Calculated properties

Task: estimate the PBEsol ΔSCF on HSE06 geometries result for an O atom (bonded to 1 C at 1.24 Å and 1 Zn at 1.97 Å with an angle of 144°; bonded to the added C; 4.6 Å into the amorphous InGaZnO4 from the interface) at C on O's site with added F (charge +5; 4.4 Å into the amorphous InGaZnO4 from the interface) in a stack of amorphous SiO2 on amorphous InGaZnO4 (model 2) (remark: atoms' shifts narrowly missed their lab check; one small model of the interface; includes a wider rearrangement of the stack; an unsure alignment; atoms move off their sites).
Answer: ΔBE(O 1s) vs. the interior mean of defect-free amorphous InGaZnO<sub>4</sub> 2.31 eV, O 1s initial-state shift with respect to the average binding energy in the interior of the amorphous InGaZnO<sub>4</sub> without the defect 1.35 eV and screening contribution to the O 1s binding-energy shift with respect to the average inside the a-InGaZnO<sub>4</sub> without the defect 0.96 eV

Task: estimate the r²SCAN+rVV10 result for the etch step *Al + *NH + HF(g) + H2O(g) → *Al-F + *NH-H + H2O(g) (HF splitting its H-F bond over Al and NH, with H2O as the proton's relay) on OH- and H-covered (10-10) face of AlN (one OH on each topmost aluminum, one H on each topmost nitrogen) (0.93 nm² cell) (remark: not checked against measurements; other bonds change too; the surface is metastable, as it has a lower form).
Answer: relative energy of the separated products (separated reactants = 0) -0.92 eV

Task: estimate the transition-state theory with Eckart tunneling on r²SCAN-D4//ωB97X-D3(BJ) result for the gas-phase oxidative addition Ru(CH2CHCH2)2 + Si2H6 → Ru(CH2CHCH2)2(SiH3)2 (remark: the same calculation in ωB97M-V missed its lab check on rates; in ωB97M-V at 300 °C it's limited by collisions, so only an upper bound; overstated, as the saddle lies below the reactants; may be far slower at low pressure).
Answer: log₁₀ of the rate coefficient in cm³ molecule⁻¹ s⁻¹ at 100 °C in the high-pressure limit -9.5, log₁₀ of the rate coefficient in cm³ molecule⁻¹ s⁻¹ at 200 °C in the high-pressure limit -9.4, log₁₀ of the rate coefficient in cm³ molecule⁻¹ s⁻¹ at 300 °C in the high-pressure limit -9.4 and log₁₀ of the rate coefficient in cm³ molecule⁻¹ s⁻¹ at 400 °C in the high-pressure limit -9.4

Q: What does r²SCAN+rVV10 on rescaled r²SCAN geometries give for P trapped at a vacancy of Ir in IrO2 [P42/mnm] (P next to 6 O) (remark: not checked against measurements)?
A: The interstitial P–vacancy binding energy without zero-point correction (positive = attractive) is 7.82 eV and the energy released when the vacancy captures an interstitial P atom (positive if exothermic, with r²SCAN zero-point correction) is 7.86 eV.

Task: estimate the B2GP-PLYP-D3(BJ)//ωB97X-D3(BJ) result for the gas-phase dissociative electron attachment e⁻ + Hf(OMe)4(SMe2) → Hf(OMe)3(SMe2)⁻ (as loosely held pieces) + OCH3 (remark: not checked against measurements).
Answer: thermodynamic threshold (T = 0 K) 4.99 eV

Q: What does DFT (PBEsol) give for the band of the antisymmetric C-H stretch of CH3 bonded to N (mixed with the antisymmetric C-H stretch of CH3 bonded to C; the higher in wavenumber of 2 such; 2 modes per cell) at the reacting site before the step (O)2Hf(NEtMe)2* + H2O → (O)2Hf(NEtMe)(OH)* + HNEtMe (earlier: Hf(NEtMe)4 binds at O-H and loses NEtMe as HNEtMe, then the grafted group loses NEtMe as HNEtMe to another O-H) on a-SiO<sub>2</sub> surface at a coverage of 4.1 OH/nm² (1.5 nm² cell) (remark: not checked against measurements; one small patch, and a learned potential made the glass; rough, from few k-points)?
A: The infrared band strength per cell, summed over the two in-plane axes is 34 km/mol.

Task: estimate the rev-vdW-DF2 result for the reaction ZrCl2* + H* → ZrCl* + HCl* on Al-terminated D023-ZrAl3(110) (remark: this method puts whole depositions too far uphill).
Answer: surface reaction energy ΔE, each adsorbate in its own cell 1.94 eV

Q: What does DD-PBE0 on HSE06 geometries give for Hf on Si's site next to O on N's site in β-Si3N4 [P63/m] (charge 0, spin 1/2, on the N site with 3 Si at a mean 1.73 Å, about Cs symmetry, nucleus: O with 2 Si at 1.70 Å and 1 Hf at 2.08 Å, part of the defect, 2.08 Å from the atom with the most spin) (remark: this charge is never the stable one)?
A: The isotropic hyperfine parameter a for ¹⁷O is 2.92 MHz, the ¹⁷O anisotropic hfi parameter (A∥ − a)/2 is -2.18 MHz, the eQV_zz/h at the ¹⁷O nucleus is -5.07 MHz and the spin density integrated over the atom's Voronoi cell is 0.033 electrons.

Task: estimate the r²SCAN+rVV10 result for a C atom (in C4H13AlN; bonded to 3 H and C) of the adsorbed product of the step O-H* + AlH3(NEtMe2) → O-AlH2(NEtMe2)* + H2 on hydroxylated α-Al<sub>2</sub>O<sub>3</sub>(0001) surface with 15.3 bridging OH groups per nm² (coverage 0.73 per nm²) (remark: the product may have lower forms).
Answer: bonded C–H distance 1.09 Å, d(C–C) 1.52 Å and z − z(top heavy atom of the adsorbate-free surface) 3.1 Å

Q: What does ωB97M-V/SMD//B3LYP-D4 give for the first transition state in the aqueous cleavage of the Ge-Ge bond of Ge(GeH3)(OH)2-GeH3 (a cluster model of germanium) by HF2⁻ (no further explicit waters, etchant at 1 mol/L, associative path; at this point: Ge-F forms)?
A: The Ge-Ge WBO (bond to leaving group) is 0.93, the net atomic charge of the germanium centre from intrinsic atomic orbitals is 0.95 e, the IAO charge q(Ge) of the leaving atom is 0.26 e and the bond order (Wiberg) of the nascent Ge–F bond is 0.13.

Q: What does optB88-vdW//rev-vdW-DF2 give for CH<sub>3</sub>OH(ads) → CH<sub>2</sub>OH(ads) + H(ads) on Rh(111) at a PF<sub>3</sub> precoverage of 3.0 nm⁻² (1.01 nm² cell) (remark: the same calculation in rev-vdW-DF2 missed its lab check on clean surfaces' barriers)?
A: The reaction barrier measured from the adsorbed reactant is 0.78 eV, the reverse reaction barrier with respect to separately adsorbed products is 0.79 eV and the transition-state destabilization relative to the clean surface, both energies referenced to the gas (positive = less stable) is -0.17 eV.

Task: estimate the ωB97M-V/SMD//B3LYP-D4 with 12 explicit outer waters result for [Ce(H<sub>2</sub>O)<sub>8</sub>]3+ + C<sub>6</sub>H<sub>15</sub>NO<sub>3</sub> = [Ce(C<sub>6</sub>H<sub>15</sub>NO<sub>3</sub>)(H<sub>2</sub>O)<sub>5</sub>]3+ + 3 H<sub>2</sub>O (aqueous) (ligand, in any protonation state: triethanolamine) (remark: this method missed its lab check; the method's mean absolute error on like measurements is 2.5 log units).
Answer: log10 of the stability constant at 25 °C 6.5 and standard molar Gibbs energy of reaction at 25 °C -37.0 kJ/mol